PBEsol on r²SCAN geometries predicts that substitutional aluminum on an palladium site in a-Pd80Si20 (averaged over sites) (remark: not checked against measurements; a learned potential made the glass; some hops differ from the host atom's; sites were chosen for an easy hop of the host's atom) has an E_bind to an adjacent Pd vacancy (> 0 for attraction) of -0.06 eV.
PBEsol at r²SCAN's lattice gives a Mg–C defect pair (MgHf–CO) in ordered Hf0.5Zr0.5O2 (Pc) (polar orthorhombic phase, Hf and Zr in alternate (001) planes, charge +2, at a 3-fold site of O, C1 symmetry, local vibrational mode: the highest of 3, mainly a stretch of O-C) (remark: its lab check passed, but had no case like this) a harmonic wavenumber ν̃ of 1293 cm^-1.
DFT-r2SCAN gives an O atom (bonded to 1 Ga and 2 Zn; 3.47 Å from the defect) at an O vacancy holding one H (charge -1; as H on metal; the missing O was bonded to 2 Ga and 2 Zn; nearest metals Ga at 1.3 Å, Zn at 1.8 Å, Zn at 2.0 Å, Zn at 3.1 Å and Ga at 3.6 Å) in a-InGaZnO (In:Ga:Zn = 1:3:6) (remark: such values missed their lab check; a learned potential made the glass; metals trap two of the electrons, and in HSE06 such forms are almost never as stable as charge +1; includes a lasting rearrangement of the glass; the sign means little, as η is near 1) a ¹⁷O quadrupolar coupling constant C_Q of 3.85 MHz and a ηQ of 0.90.
r²SCAN+rVV10 predicts that an O atom (bonded to C; one of 3 alike) of gaseous tricarbonyl(1,3-cyclohexadiene)ruthenium (Ru(chd)(CO)3) (free gas-phase molecule) has a d(O–C) of 1.15 angstrom.
DD-PBE0 on HSE06 geometries predicts that an O–O defect pair (OC–OC) in 4H-silicon carbide (S = 1/2 defect in 4H, Q = +1, occupying two C_h sites, ~C1 symmetry) (remark: this charge is never the stable one) has a summed spin population Σρ(C) of 0.23 electrons, a summed spin population Σρ(O) of 0.08 electrons and a summed spin population Σρ(Si) of 0.68 electrons.
r²SCAN+rVV10//rev-vdW-DF2 predicts that CH3NH2* → CH3* + NH2* on Si-terminated NbSi2(10-12) (remark: the same calculation in rev-vdW-DF2 missed its lab check) has a transition-state energy referenced to the vapor-phase reactant of 0.43 eV.
HSE06 on r²SCAN geometries predicts that an In atom (bonded to 5 O; 3.34 Å from the defect) at interstitial H (charge -1; as H on metal; nearest metals In at 1.9 Å, In at 1.9 Å, Ga at 2.5 Å, Ga at 2.6 Å and In at 3.2 Å) in amorphous In-Ga mixed oxide with a molar In-to-Ga ratio of 2:1 (remark: such values missed their lab check, which had only other elements; a learned potential made the glass; usually not the lowest form at this charge; includes a lasting rearrangement of the glass) has a ¹¹⁵In quadrupole coupling C_Q (eQV_zz/h) of 134 MHz.
CCSD(T)//ωB97X-D3(BJ) gives gaseous IrF2Cl2 (name: dichlorodifluoroiridium) (remark: not checked against measurements) a vertical IE of 11.36 eV, a vertical EA of 4.38 eV, an electron affinity (adiabatic) of 4.58 eV and an E(neutral) − E(anion) at the anion's equilibrium geometry of 4.76 eV.
r²SCAN on r²SCAN+rVV10 geometries predicts that one Xe atom in organosilicate glass (SiCOH) with CH2 as a quarter of its bridges (modelled as Si32C16O48H32) (at one cell's bottleneck, in a ring of 8 Si, 1 C and 7 O atoms, centred 1.81 Å from the nearest atom of the undisturbed glass, closest contact Xe to H 2.71 Å) (remark: not checked against measurements; the glass is a bond-switching model) has an ETS − E_gas for permeation (TS: highest point of the easiest path through the glass, gas: free-gas reference state) of 1.52 eV and an activation energy for diffusion, from the most stable site to the top of the easiest path through the glass of 1.58 eV.
r²SCAN+rVV10 gives a surface Co atom (bonded to 7 Si, and to Ge of the adsorbate; 0.5 Å below the adsorbate-free surface's top heavy atom) beside reacted GeH4 (split into GeH2 (on Co and Si) and 2 × H (on Si)) on bare CoSi2(111) slab whose topmost trilayer is Si–Co–Si (surface coverage 0.91 nm⁻²) (remark: other products may be lower) a distance from Co to its nearest bonded Si neighbour of 2.27 angstrom, a longest Co–Si bond length of 2.39 angstrom and a r(Co_surf–Ge_ads) of 2.29 angstrom.
detailed balance with unit sticking on optB88-vdW//rev-vdW-DF2 gives the MoOI3/Mo(110) adsorption system (remark: the same calculation in rev-vdW-DF2 missed its lab check on binding energies; some starts fell apart, so it may be short-lived) a log₁₀ of the desorption rate coefficient in s⁻¹ at 200 °C of -52.3, a log₁₀ of the desorption rate coefficient in s⁻¹ at 300 °C of -39.8 and a log₁₀ of the desorption rate coefficient in s⁻¹ at 400 °C of -31.1.
a collision-limit estimate on PBE0-D3(BJ) predicts that the gas-phase reaction BiCl2(OSiMe3) → BiCl2 + OSiMe3 (remark: not checked against measurements) has an upper-limit estimate of log10(k∞ / s⁻¹) at T = 200 °C of -14.9, an upper-limit estimate of log10(k∞ / s⁻¹) at T = 300 °C of -8.9 and an upper-limit estimate of log10(k∞ / s⁻¹) at T = 400 °C of -4.7.